Computed values

| compound | system | functional | remark | mean differential reaction energy over the range from zero to this coverage [eV] |
|---|---|---|---|---|
| 4H-SiC(0001), with one OH on each top Si atom, after replacing 3.1 OH per nm² by Cl | reaction OH(surface) + 1/2 Cl2(g) → Cl(surface) + 1/2 O2(g) + 1/2 H2(g), 0.98 nm² cell | r2SCAN+rVV10 | this method missed its lab check on metals; on the hexagonally stacked one of this polytype's two terraces; the starting surface has a lower form | 1.94 |
| O adsorbed on clean Ge(100)-p(2×2) with tilted dimers, 3.1 atoms/nm² | reaction H2O(g) → O(surface) + H2(g), periodic surface cell, 1.28 nm² in area | r2SCAN+rVV10 | this method missed its lab check on metals; a rebuilt layer, which a real surface needn't reach | -0.15 |